Simulation summary

G₀W₀@r²SCAN predicts that Cs2NaAsBr6 (Fm-3m) has a computed band gap by G0W0, as the ionisation rates use it of 4.16 eV, a holes' onset of fast impact ionisation by G0W0 of 9.8 eV and a lifetime of electrons 15 eV above the conduction bottom by G0W0 of 1.36 fs.